Computed values

(11-20)-oriented Zr2TiN surface (P6_3/mmc), 6.3 Å thin film
functional: r2SCAN+D3(BJ)-ATM+SOC
density of states within about 0.2 eV of the Fermi level: 1.107 states/eV per atom

(11-20)-oriented MgZr2N surface (R3m), 6.5 Å thin film
functional: DFT-HSE06
density of states within about 0.2 eV of the Fermi level: 0.606 states/eV per atom

(100)-oriented SrAu2Zn2 surface (I4/mmm), 6.3 Å thin film
functional: optB86b-vdW
remark: doubtful
density of states within about 0.2 eV of the Fermi level: 0.381 states/eV per atom

(101)-oriented Ta3Nb2Au surface (P4/mmm), 12.6 Å thin film
functional: r2SCAN-L
density of states within about 0.2 eV of the Fermi level: 0.976 states/eV per atom

Hf4VN4 (I4/m)
functional: DFT-r2SCAN
density of states within about 0.2 eV of the Fermi level: 0.357 states/eV per atom

Ti2Nb (I4/mmm)
functional: mTASK
density of states within about 0.2 eV of the Fermi level: 1.538 states/eV per atom
mean Fermi velocity: 3.099 10⁵ m/s

(110)-oriented NbVCo2 surface (P4/mmm), 3.9 Å thin film
functional: DFT-r2SCAN
remark: doubtful
density of states within about 0.2 eV of the Fermi level: 1.170 states/eV per atom
spin polarisation near the Fermi level: -13.35 %
largest spin moment on one atom: 0.984 μB

MnNiCu2 (I-4m2)
functional: OFR2
density of states within about 0.2 eV of the Fermi level: 0.409 states/eV per atom
mean Fermi velocity: 5.588 10⁵ m/s
spin polarisation near the Fermi level: -9.62 %
largest spin moment on one atom: 3.587 μB

Cu3Au-type Mn3Sb
functional: r2SCAN+rVV10
density of states within about 0.2 eV of the Fermi level: 0.988 states/eV per atom
mean Fermi velocity: 3.451 10⁵ m/s
spin polarisation near the Fermi level: -57.00 %
largest spin moment on one atom: 3.780 μB

(100)-oriented BaIn3Bi surface (I4mm), 4.9 Å thin film
functional: DFT-HSE06
remark: doubtful: the cells may differ in a second way, such as a distortion that only some of them made, so their differences needn't come from the stated change
density of states within about 0.2 eV of the Fermi level: 0.313 states/eV per atom

(010)-oriented Ag5Cu4 surface (Fmmm), 6.1 Å thin film
functional: optPBE-vdW
remark: doubtful
density of states within about 0.2 eV of the Fermi level: 0.389 states/eV per atom

(11-20)-oriented SrInAlGe2 surface (P3m1), 6.5 Å thin film
functional: PBEsol+D3
density of states within about 0.2 eV of the Fermi level: 0.294 states/eV per atom

(110)-oriented Heusler ScPd2In surface (Fm-3m), 4.6 Å thin film
functional: r2SCAN+SOC
density of states within about 0.2 eV of the Fermi level: 0.514 states/eV per atom

(11-20)-oriented Sc3HfC2Sb2 surface (P3m1), 8.4 Å thin film
functional: DFT-r2SCAN
density of states within about 0.2 eV of the Fermi level: 0.378 states/eV per atom

WMo2ReSe8 (Pm), 2D form, 3 ML
functional: HSE06+D3(BJ)
density of states within about 0.2 eV of the Fermi level: 0.175 states/eV per atom

Sc2Pt2Ga (Immm), (100) surface, 8.5 Å film
functional: mBEEF
density of states within about 0.2 eV of the Fermi level: 0.704 states/eV per atom

CrRu2Zn (P4/mmm), (110) surface, 8.1 Å film
functional: DFT-PBEsol
density of states within about 0.2 eV of the Fermi level: 0.896 states/eV per atom

(001)-oriented Ce2Ni2Sn surface (Immm), 3.9 Å thin film
functional: v2-sregTM
density of states within about 0.2 eV of the Fermi level: 1.466 states/eV per atom
spin polarisation near the Fermi level: 77.90 %
largest spin moment on one atom: 1.047 μB

LaRuCoB2 (I-4m2), (100) surface, 5.6 Å film
functional: DFT-r2SCAN
density of states within about 0.2 eV of the Fermi level: 0.569 states/eV per atom

(11-20)-oriented Y2CuAs2 surface (P6_3/mmc), 6.1 Å thin film
functional: DFT (LDA)
density of states within about 0.2 eV of the Fermi level: 0.446 states/eV per atom

LaNi4Zn2 (I4/mmm), (101) surface, 11.7 Å film
functional: DFT-PBEsol
density of states within about 0.2 eV of the Fermi level: 0.670 states/eV per atom

(110)-oriented CaAuIn2 surface (Cmcm), 8.4 Å thin film
functional: DFT-PBEsol
density of states within about 0.2 eV of the Fermi level: 0.453 states/eV per atom

CaLaSi2 (Cmcm)
functional: BLYP
density of states within about 0.2 eV of the Fermi level: 0.555 states/eV per atom

Hf5RuRh4, (110) film, about 9 Å thick, with Cu for the outermost Rh
functional: vdW-DF2
density of states within about 0.2 eV of the Fermi level: 0.990 states/eV per atom